At the binary-encounter-Bethe (BEB) theory on G0W0 levels//ωB97X-D3(BJ) level, gaseous norbornadiene (name: bicyclo[2.2.1]hepta-2,5-diene) (remark: not checked against measurements) shows a peak position of the electron-impact ionization cross section of 72 eV.
According to binary-encounter-Bethe (BEB) theory on G0W0 levels//ωB97X-D3(BJ), gaseous allyl (name: allyl radical) (remark: not checked against measurements) has a peak position of the electron-impact ionization cross section of 72 eV.
According to binary-encounter-Bethe (BEB) theory on G0W0 levels//ωB97X-D3(BJ), gaseous CaCl (name: calcium monochloride) (remark: not checked against measurements) has a peak position of the electron-impact ionization cross section of 46 eV.
According to binary-encounter-Bethe (BEB) theory on G0W0 levels//ωB97X-D3(BJ), gaseous Mg(iPr)Cl (name: chloro(isopropyl)magnesium) (remark: not checked against measurements) has a peak position of the electron-impact ionization cross section of 66 eV.
At the binary-encounter-Bethe (BEB) theory on G0W0 levels//ωB97X-D3(BJ) level, gaseous Mg(CF3)2 (name: bis(trifluoromethyl)magnesium) (remark: not checked against measurements) shows a peak position of the electron-impact ionization cross section of 108 eV.
At the binary-encounter-Bethe (BEB) theory on G0W0 levels//ωB97X-D3(BJ) level, gaseous SiH2(NSi2H6) (name: (disilylamido)dihydridosilicon) (remark: not checked against measurements) shows a peak position of the electron-impact ionization cross section of 62 eV.
At the binary-encounter-Bethe (BEB) theory on G0W0 levels//ωB97X-D3(BJ) level, gaseous Ga(OH)3 (name: trihydroxogallium) (remark: not checked against measurements) shows a peak position of the electron-impact ionization cross section of 96 eV.
According to binary-encounter-Bethe (BEB) theory on G0W0 levels//ωB97X-D3(BJ), gaseous SnCl4(PMe3) (name: tetrachloro(trimethylphosphine)tin) (remark: not checked against measurements) has a peak position of the electron-impact ionization cross section of 66 eV.
At the binary-encounter-Bethe (BEB) theory on G0W0 levels//ωB97X-D3(BJ) level, gaseous Mg(CF3)Cl (name: chloro(trifluoromethyl)magnesium) (remark: not checked against measurements) shows a peak position of the electron-impact ionization cross section of 86 eV.
At the binary-encounter-Bethe (BEB) theory on G0W0 levels//ωB97X-D3(BJ) level, gaseous BFCl2 (name: dichlorofluoroborane) (remark: not checked against measurements) shows a peak position of the electron-impact ionization cross section of 80 eV.
According to binary-encounter-Bethe (BEB) theory on G0W0 levels//ωB97X-D3(BJ), gaseous SnCl4(py) (name: tetrachloro(pyridine)tin) (remark: not checked against measurements) has a peak position of the electron-impact ionization cross section of 70 eV.
At the binary-encounter-Bethe (BEB) theory on G0W0 levels//ωB97X-D3(BJ) level, gaseous GeCl3(SMe) (name: trichloro(methanethiolato)germane) (remark: not checked against measurements) shows a peak position of the electron-impact ionization cross section of 67 eV.
At the binary-encounter-Bethe (BEB) theory on G0W0 levels//ωB97X-D3(BJ) level, gaseous GeCl3(OSiH3) (name: trichloro(siloxy)germane) (remark: not checked against measurements) shows a peak position of the electron-impact ionization cross section of 71 eV.
At the binary-encounter-Bethe (BEB) theory on G0W0 levels//ωB97X-D3(BJ) level, gaseous SnCl3(OCH2CF3) (name: trichloro(2,2,2-trifluoroethoxo)tin) (remark: not checked against measurements) shows a peak position of the electron-impact ionization cross section of 83 eV.
At the binary-encounter-Bethe (BEB) theory on G0W0 levels//ωB97X-D3(BJ) level, gaseous NHtBu (name: tert-butylaminyl radical) (remark: not checked against measurements) shows a peak position of the electron-impact ionization cross section of 75 eV.
According to binary-encounter-Bethe (BEB) theory on G0W0 levels//ωB97X-D3(BJ), gaseous Te(OH)(OiPr) (name: hydroxo(isopropoxo)tellurium) (remark: not checked against measurements) has a peak position of the electron-impact ionization cross section of 73 eV.